Task: estimate the PBEsol result for CaIrO3-type GeMgO₃.
Answer: E_form -2.12 eV atom⁻¹
When GeMgO3 (phase not stated) is measured, the formation enthalpy is -2.5046 eV/atom (298 K).

Task: estimate the PBEsol result for tetragonal Ba₃Nb₂O₉Zr (#123).
Answer: E_form -3.11 eV atom⁻¹

Task: estimate the r2SCAN result for trigonal Ag₂AlCo (#156) (FM spin arrangement).
Answer: D(E) averaged from about 0.4 eV below to about 0.4 eV above EF 0.446 states/eV per atom, spin polarisation near the Fermi level -31.40 % and maximum site-projected spin moment 1.636 μ_B

Task: estimate the PBE result for Sn3As4 (P63/m).
Answer: E_form 0.15 eV atom⁻¹

Q: What does PET-OMat-S (machine-learned potential) give for CuZnS2 (C2/m) (remark: without LO-TO splitting)?
A: The highest phonon wavenumber at q = 0 (without LO–TO splitting) is 319 cm-1.

Q: What does PBEsol give for hexagonal HfN (#194) (-3% biaxial strain in (0001), no Poisson relaxation) (remark: doubtful)?
A: The average electron speed at the Fermi level is 5.296 10⁵ m/s.

Task: estimate the r2SCAN result for cubic ordered BaZr₀.₅Hf₀.₅O₃ (#225).
Answer: density 7.255 g/cm3, mean nearest-neighbour distance 2.258 Å, length of lattice vector a 8.370 Å and mean bond length between the Ba site and its 12 nearest neighbours 2.959 Å

Q: What does PBE+D3(BJ) give for rhombohedral BiSb₃Te₆ (#160) (ε_biax = -3% in the (0001) plane)?
A: The strain energy is 13.75 meV atom⁻¹ and the mean in-plane stress (negative in compression) is -2.193 GPa.